First-principles data

With ωB97M-V/C-PCM//B3LYP-D4, we obtain for Si-Ge bond oxidation in SiGe (modeled as a Si(GeH₃)₂F-GeH₃ cluster) by peracetic acid (PAA) in aqueous solution (3 further explicit waters, etchant at 1 mol/L, multistep oxidation) (remark: this method missed its lab check; the change with temperature is unreliable; ωB97M-V's barriers for Ge and SiGe are far above those from measured etch rates) a log10 k (Eyring, per bond, k in s⁻¹, 80 °C, 1 M etchant) of -2.3.
With DLPNO-CCSD(T)/CBS//B3LYP-D4 plus ωB97M-V/SMD solvation, we obtain for the aqueous cleavage of the Si-Si bond of SiH2(OH)-SiH2BH3⁻ (a cluster model of boron-doped silicon) by HF2⁻ (3 further explicit waters, etchant at 1 mol/L, associative path) (remark: this method missed its lab check; the change with temperature is unreliable; continuum solvation is poor at so high a charge) a log10 k (Eyring, per bond, k in s⁻¹, 80 °C, 1 M etchant) of -10.0.
With PBE0-D3(BJ)/SMD//B3LYP-D4, we obtain for the aqueous cleavage of the Ti-N bond of Ti(OH)3-NHTi(OH)3 (a cluster model of the oxidised surface of a nitride of Ti) by NH2OH (by its O) (3 further explicit waters, etchant at 1 mol/L, a path on which the metal first binds the new group) (remark: this method missed its lab check; the change with temperature is unreliable; rough, as its top isn't a saddle; the metal has fewer neighbors than in many solids, so may react far more easily than its film; the metal may hold too few waters; ωB97M-V's barriers on metals are below measured ones; forms with a further bridge, which can be much lower, were left out) a log10 k (Eyring, per bond, k in s⁻¹, 80 °C, 1 M etchant) of 7.7.
Calculations on H₂SO₄ attack on a Zr(OH)₃-OZr(OH)₃ cluster representing ZrO₂ with Zr–O bond rupture in aqueous medium (3 further explicit waters, etchant at 1 mol/L, its parts already together, a path on which the metal first binds the new group) with ωB97M-V/C-PCM//B3LYP-D4 (remark: this method missed its lab check; the change with temperature is unreliable; the metal has fewer neighbors than in many solids, so may react far more easily than its film; the metal may hold too few waters; ωB97M-V's barriers on metals are below measured ones; forms with a further bridge, which can be much lower, were left out) yield a log10 of the Eyring rate constant per bond (s⁻¹) at 80 °C and 1 M preassociated etchant of 1.3 and a log10 of the Eyring rate constant per bond (s⁻¹) at 160 °C and 1 M preassociated etchant of 3.3.
With PBE0-D3(BJ)/SMD//B3LYP-D4, we obtain for the aqueous cleavage of the Zr-O bond of ZrF3-OZr(OH)3 (a cluster model of ZrO2) by HF (3 further explicit waters, etchant at 1 mol/L, a path on which the metal first binds the new group) (remark: this method missed its lab check; the change with temperature is unreliable; another path, with a much lower barrier, may be taken instead; the metal has fewer neighbors than in many solids, so may react far more easily than its film; the metal may hold too few waters; ωB97M-V's barriers on metals are below measured ones; forms with a further bridge, which can be much lower, were left out) a log10 k (Eyring, per bond, k in s⁻¹, 80 °C, 1 M etchant) of 5.4.
Calculations on NH₃ attack on a Si(OH)₃-OSiH₃ cluster representing SiO₂ with Si–O bond rupture in aqueous medium (3 further explicit waters, etchant at 1 mol/L, associative path) with r²SCAN-D4/SMD//B3LYP-D4 (remark: this method missed its lab check; the change with temperature is unreliable) yield a log10 k (Eyring, per bond, k in s⁻¹, 80 °C, 1 M etchant) of -4.0.
With PBE0-D3(BJ)/SMD//B3LYP-D4, we obtain for the aqueous cleavage of the Si-N bond of Si(NH2)3-NHSiF3 (a cluster model of silicon nitride) by HF2⁻ (3 further explicit waters, etchant at 1 mol/L, associative path) (remark: this method missed its lab check; the change with temperature is unreliable; probably overstates the barrier, as another protonated group would leave first; ωB97M-V's Si-N barriers are far below those from measured etch rates) a log10 k (Eyring, per bond, k in s⁻¹, 80 °C, 1 M etchant) of 2.6.
With ωB97M-V/C-PCM//B3LYP-D4, we obtain for the breaking of the silicon-silicon bond in Si(SiH₃)(OH)₂-SiH₃ (a molecular model of silicon) by the HF₂⁻ ion in water (3 further explicit waters, etchant at 1 mol/L, associative path) (remark: this method missed its lab check; the change with temperature is unreliable) a log10 k (Eyring, per bond, k in s⁻¹, 80 °C, 1 M etchant) of 4.6.
Calculations on the hydrolytic cleavage of the Si-Si bond of Si(OH)F₂-SiH₃ in liquid water (cluster model for Si) (3 further explicit waters, in pure water, associative path) with PBE0-D3(BJ)/SMD//B3LYP-D4 (remark: this method missed its lab check; the change with temperature is unreliable) yield a per-bond log10 TST rate (rate in s⁻¹) in water alone at T = 80 °C of -1.9 and a per-bond log10 TST rate (rate in s⁻¹) in water alone at T = 160 °C of -0.7.
With r²SCAN-D4/SMD//B3LYP-D4, we obtain for acid-assisted Si–Cl hydrolysis of Si(OH)₃-Cl in water (acid: H₃O⁺) (3 further explicit waters, etchant at 1 mol/L, associative path) (remark: this method missed its lab check; the change with temperature is unreliable; probably too high, as the hydronium must stay beside the bond) a log10 k (Eyring, per bond, k in s⁻¹, 80 °C, 1 M etchant) of 1.8 and a log10 k (Eyring, per bond, k in s⁻¹, 160 °C, 1 M etchant) of 1.9.
Calculations on wet-chemical Ge-Si bond oxidation in SiGe (GeH₂(SiH₃)-SiH₃ cluster) by aqueous H₂O₂ containing HCl (3 further explicit waters, etchant at 1 mol/L, its parts already together, one-step oxidation) with r²SCAN-D4/SMD//B3LYP-D4 (remark: this method missed its lab check; the change with temperature is unreliable; ωB97M-V's barriers for Ge and SiGe are far above those from measured etch rates) yield a log10 of the Eyring rate constant per bond (s⁻¹) at 80 °C and 1 M preassociated etchant of -1.7.
With LC-ωPBE-D3(BJ)/SMD//B3LYP-D4, we obtain for the aqueous cleavage of the Si-Ge bond of SiH(SiH3)2-GeH3 (a cluster model of SiGe) by OH⁻ (3 further explicit waters, etchant at 1 mol/L, associative path) (remark: this method missed its lab check; the change with temperature is unreliable; ωB97M-V's barriers for Ge and SiGe are far above those from measured etch rates) a log10 k (Eyring, per bond, k in s⁻¹, 80 °C, 1 M etchant) of -0.4.